Simulation summary

PET-OMAD-S+D3(BJ) (machine-learned potential) gives AlB2N3 (space group #119) a volume of 7.2 Å³/atom.